DFT results

CaMgCu (space group Pnma) by r2SCAN+rVV10 => enthalpy of formation -0.1 eV atom⁻¹
Sc(N3)Cl2 (space group P-1) by r2SCAN+rVV10 => enthalpy of formation -1.1 eV atom⁻¹